Calculated properties

grain boundary diffusion of Ca along the Σ5 (310)[001] symmetric tilt grain boundary in fcc Rh / DFT-PBEsol (remark: the same calculation in r2SCAN missed its lab check) / solute segregation energy from the preferred site in bulk rhodium (negative for binding): -1.81 eV
titanium interfacial diffusion at the coincidence-lattice interface of Rh(111) against Ta-terminated WC-type TaN(0001), surface cell ratio 16:13, misorientation 13.9°, ε1 = 1.5% and ε2 = 1.5% in TaN / DFT (r2SCAN) (remark: this method missed its lab check; an idealized interface) / solute segregation energy from the preferred site in bulk rhodium (negative for binding): 0.19 eV